DFT results

HfZr2AuN in P4/mmm | DFT-PBEsol | cell volume per atom 17 Å³/atom
orthorhombic InAl<sub>2</sub>PSb<sub>2</sub> in Imm2 | DFT-r2SCAN | B<sub>0</sub> 60 GPa
MnFe7 in I4/mmm, (100) surface, 5.9 Å film | HISS | average DOS within approximately ±0.2 eV of the Fermi level 0.222 states/eV per atom | spin polarisation near the Fermi level -3.56 % | largest local spin magnetic moment μ<sub>spin</sub> 4.027 Bohr magnetons
orthorhombic SrInP in Pnma | PET-MAD-S 1.6 (machine-learned potential) | B<sub>0</sub> 49 GPa
MgAu2O4 in C2/c, neutral Au-on-Mg antisite, 28-atom cell, from the pure elements | SevenNet-l3i5+D3(BJ) (machine-learned potential) | formation energy E<sub>f</sub> 6.3 eV
Al2TeSeS3 in Cm | PBEsol+D3 | hole effective mass m<sub>h</sub>* harmonically averaged over directions 0.372 mₑ
triclinic Ga<sub>9</sub>Al<sub>6</sub>P<sub>3</sub>As<sub>10</sub>Te<sub>2</sub> in P1, close pair | DFT-HSE06 (remark: doubtful: it includes the strain energy of another functional's geometry) | pairwise interaction energy ΔE<sub>int</sub> (positive = repulsive) 0.106 eV
tetragonal BaSrCo<sub>4</sub>P<sub>8</sub> in P4/mmm | SG4 | average DOS within approximately ±0.4 eV of the Fermi level 0.567 states/eV per atom | enthalpy of mixing ΔH<sub>mix</sub> from the I4/mmm end members BaCo<sub>2</sub>P<sub>4</sub> and SrCo<sub>2</sub>P<sub>4</sub> 3.715 meV per atom
orthorhombic Ni<sub>6</sub>CuAl<sub>5</sub> in Immm | TM | average DOS within approximately ±0.4 eV of the Fermi level 0.514 states/eV per atom
monoclinic SrZrPdTe<sub>3</sub> in P2<sub>1</sub>/m, (010) surface plane, 8.2 Å film | revTPSS (remark: doubtful: it includes the strain energy of another functional's geometry) | surface formation energy 0.6 J/m²
rhombohedral Ta<sub>3</sub>WC<sub>3</sub> in R3m, (11-20) surface plane, 4.6 Å film | DFT-r2SCAN | average nearest-neighbor distance ⟨d<sub>NN</sub>⟩ 2.048 Å | separation of the film's two opposite outermost atomic planes 3.131 Å | shortest nearest-neighbor distance 1.986 Å
orthorhombic CaNiAl in Pbcm, (010) surface plane, 11.2 Å film | DFT-HSE06 (remark: doubtful: it includes the strain energy of another functional's geometry) | surface formation energy 1.3 J/m²